Within ωB97M-V//ωB97X-D3(BJ), the gas-phase EI fragmentation AuF2 + e⁻ → [AuF]⁺ + F + 2e⁻ (remark: not checked against measurements) is found to have a 0 K thermochemical limit for the reaction of 13.75 eV.

the gas-phase dissociative electron attachment e⁻ + PHEt → PEt⁻ + H was studied in CCSD(T)//ωB97X-D3(BJ) (remark: not checked against measurements), where its 0 K thermochemical limit for the reaction equals 2.44 eV.

Within PBEsol ΔSCF on r2SCAN+rVV10 geometries, a C atom (in C14H17Ru; bonded to C and Ru, and to 3 Ir of the surface) of reacted Ru(EtCp)2 (split into C14H17Ru (on Ir) and H (on Ir)) on clean Ir(111) surface (θ = 0.98 nm⁻²) (remark: its lab check passed, but had no case like this; other products may be lower) is found to have a BE(C 1s) relative to the Fermi edge with single-line experimental calibration of 284.44 eV.

a single Pt adatom on the Pt(100) surface was studied in transition-state theory on RPBE with r2SCAN+rVV10's prefactor (remark: the same calculation in r2SCAN+rVV10 missed its lab check on barriers), where its single-path hopping rate in the most favourable direction at 25 °C equals 0.00016 s⁻¹, its single-path hopping rate in the most favourable direction at 100 °C equals 0.28 s⁻¹, its single-path hopping rate in the most favourable direction at 250 °C equals 1400 s⁻¹ and its single-path hopping rate in the most favourable direction at 400 °C equals 150000 s⁻¹.

interstitial molecular N2 in amorphous InGaZnO4 (site next to a void, relaxing at q = 0 to an N2 molecule with one N–In bond of 2.54 Å and no metal bond on the other N, Fermi level at the CBM, referenced to gas-phase N2) was studied in HSE06 (relaxed in HSE06) (remark: a learned potential made the glass; not checked against measurements; without dispersion; one site in one model), where its charged-state formation energy (q = 0) equals 1.60 eV.

Within PBEsol + a Boltzmann-Landauer line model, a polycrystalline C54 TiSi2 interconnect line with a 1 nm nonconducting liner (trench twice as deep as wide, 295 K, diffuse walls, grain length three times the conductor's width) (remark: not checked against measurements; some of the line model's inputs missed their lab checks) is found to have a R/L (w_trench = 12 nm) of 1140 Ω/μm.

gaseous Al2Me6⁺ (doublet, cation of: trimethylaluminium dimer) was studied in ωB97X-D3(BJ), where its min. Hirshfeld spin on one Me ligand equals 0.00 and its highest Hirshfeld spin population among the methyl ligands equals 0.74.

Within ωB97M-V//ωB97X-D3(BJ), gaseous RhCl4 (name: rhodium tetrachloride) is found to have a ΔE_relax (anion, neutral geometry → anion geometry) of -0.62 eV.

the aqueous [Ag(C2H3N3)(H2O)2]⁺ ion (T-shaped, singlet, ligand bound by 1 ring N, protonated at ring N; ligand, in any protonation state: 1,2,4-triazole) was studied in B3LYP-D4/C-PCM with 12 explicit outer waters, where its ⟨r(Ag–N_ring)⟩ equals 2.141 Å, its mean Ag–O(water) bond distance equals 2.439 Å, its H-bond count with outer waters (solute as donor) equals 5 and its hydrogen-bond number N_HB (donor: outer waters, acceptor: solute) equals 3.

Within B2GP-PLYP-D3(BJ)//ωB97X-D3(BJ), the gas-phase EI fragmentation AlCl2(NiPr2) + e⁻ → [AlCl(NiPr2)]⁺ + Cl + 2e⁻ (remark: not checked against measurements) is found to have a 0 K thermochemical limit for the reaction of 11.27 eV.

Within rev-vdW-DF2 + harmonic transition-state theory, inward diffusion of F at the Al(111) surface (2.0 F atoms/nm², from its most stable site on the surface to that up to 2.15 Å deep) (remark: not checked against measurements; has an imaginary mode, so a lower structure may lie near) is found to have a common logarithm of the first-order rate constant (s⁻¹) at 200 °C of -6.4, a common logarithm of the first-order rate constant (s⁻¹) at 300 °C of -3.2 and a common logarithm of the first-order rate constant (s⁻¹) at 400 °C of -0.9.

An O atom (bonded to 1 In and 3 Zn; 3.51 Å from the defect) at interstitial H (charge -1; as a hydroxyl; nearest metals In at 2.3 Å, In at 2.7 Å, Zn at 2.8 Å, In at 2.8 Å and Zn at 3.0 Å) in In-Zn-O in the amorphous phase (In:Zn at. ratio 1:1) was studied in r2SCAN (remark: not checked against measurements; a learned potential made the glass; it may ionize in a larger cell; metals trap two of the electrons, and in HSE06 such forms are almost never as stable as charge +1; includes a lasting rearrangement of the glass; without the cell's charged background, about 0.2 eV higher per unit of positive charge; with the core hole its sign may differ), where its initial-state chemical shift of the O 1s binding energy from its mean in the defect-free film equals 0.11 eV and its O 1s BE shift (initial state only, same atom, defective minus pristine) equals 0.04 eV.

Within PBEsol on rescaled r2SCAN geometries, a freestanding [100]-oriented nanowire, 0.64 nm in diameter, of PtSi in Pnma (12 atoms per unit cell, composition Pt6Si6) (remark: this method missed its lab check on elements' work functions; partly reconstructed from the ideal cut; counted from a Fermi level inside its gap) is found to have a work function Φ of 4.69 eV.

the Σ85 (11 7 0)[001] symmetric tilt grain boundary in bcc Mo was studied in RPBE (remark: the same calculation in r2SCAN missed its lab check), where its interfacial energy of the grain boundary equals 1.813 J m⁻².

surface decomposition of MoF3* to MoF2* + F* on the Si termination of Mo5Si3(110) was studied in rev-vdW-DF2, where its d_TS(Mo-F), breaking bond equals 2.38 Å, its imaginary frequency of the transition state (magnitude, rigid slab) equals 161 1/cm, its net Bader charge on the adsorbate in the activated complex equals -0.82 e and its zero-point vibrational energy correction to the forward reaction barrier equals -0.02 eV.

the gas-phase dissociative ionization e⁻ + GeH3(SMe) → GeH3⁺ + SMe + 2 e⁻ was studied in B2GP-PLYP-D3(BJ)//ωB97X-D3(BJ) (remark: not checked against measurements), where its 0 K thermochemical limit for the reaction equals 11.04 eV.

Within r2SCAN+rVV10, one HCl molecule in bridged organosilica glass (SiCOH) with 25% CH2 and 75% O bridges (simulated as Si32C16O48H32) (remark: not checked against measurements; the glass is a bond-switching model) is found to have an E(host + gas) − E(host) − E(free gas) at the most stable site (median of 5 cells) of -0.50 eV and a zero-point-corrected solution energy at the lowest-energy site (gas-phase reference, negative when bound, median over 5 cells) of -0.45 eV.

Within DD-r2SCAN, P on N's site next to interstitial N in wurtzite GaN in P63mc (in its lowest form at each charge) (remark: not checked against measurements) is found to have a charge-state -1 relaxation volume, Fermi level pinned to the valence band edge of 22.4 Å3, a trace of the relaxation volume tensor for q = -1, E_F at the CBM of 16.4 Å3, a strain derivative of the defect formation energy, dE_f/dε, for biaxial tension in the (001) plane, q = -1, E_F at the VBM of -453 meV/%, a dE_f/dε for uniaxial stress ∥ [100] (ε > 0 in tension, q = -1, E_F = E_VBM, min. over orientations) of -164 meV/% and a maximum strain derivative of the defect formation energy over orientations, uniaxial tension along [100], charge state -1, Fermi level at the VBM of -133 meV/%.

Within r2SCAN+rVV10, a gain peak (mostly the antisymmetric deformation of CH3 bonded to C) in the infrared difference spectrum (after less before, reacting groups only, field normal to the surface, 20 cm-1 line width) of the step EtSH → SEt* + H* (EtSH dissociates at a bond to H) on clean Cu(111) surface (lateral cell size 0.9 nm²) (remark: such values missed their lab check in r2SCAN+rVV10; the product may have lower forms) is found to have a harm. freq. of 1462 1/cm.

Within r2SCAN+rVV10, Be:Hf0.5Zr0.5O2 in the antipolar Pbca phase, 6.25 cation% Be, with compensating V_O on 3.12% of O sites (σ = 0, single SQS configuration, Hf15Zr15Be2O62) is found to have a volume per cation of 33.25 Å3.

Within rev-vdW-DF2 on r2SCAN+rVV10 geometries, one Ru atom on substrate-free graphene with a V_6 hole (one C6 ring removed) and one F attached to each of its 6 rim atoms (remark: the same calculation in r2SCAN+rVV10 missed its lab check; the highest hop lies on one face, not in the crossing) is found to have a saddle-point energy for permeation relative to the free atom of -0.71 eV and an energy difference between the penetration transition state and an adatom on the pristine sheet, positive if the transition state is higher of 1.11 eV.

Within ωB97M-V//ωB97X-D3(BJ), the gas-phase dissociative electron attachment e⁻ + ZrCl3(NEtMe) → ZrCl3⁻ + NEtMe (remark: not checked against measurements; a ground state's spin is unsure) is found to have a 0 K thermochemical limit for the reaction of 2.41 eV.

C2LuNi in Amm2 (r2SCAN-optimized geometry with lattice parameters a < b < c) was studied in r2SCAN + Boltzmann transport with a constant relaxation time (remark: this method missed its lab check on Hall coefficients for a constant mean free path; the lattice has imaginary phonons at 295 K in one or more functionals; a component's sign depends on the scattering that is assumed; so anisotropic that a polycrystal's value can lie far from the mean), where its ordinary R_H (B ∥ a, B → 0, 295 K) equals 37.0 ×10⁻¹⁰ m³/C, its initial slope dρ_H/dB of the ordinary Hall resistivity for B ∥ b at 295 K (negative if electron-like) equals 0.200 ×10⁻¹⁰ m³/C, its low-field ordinary Hall coeff. (295 K, B ∥ c, n-type negative) equals 1.12 ×10⁻¹⁰ m³/C and its orientationally averaged weak-field ordinary Hall coefficient at 295 K equals 12.8 ×10⁻¹⁰ m³/C.

the reaction SiO* → O* + Si* on Al/Co-terminated CoAl(110) was studied in rev-vdW-DF2 (remark: this method missed its lab check), where its intrinsic activation energy of the surface step, from the adsorbed reactant equals 0.38 eV and its E_TS − E(gas-phase reactant) equals -2.40 eV.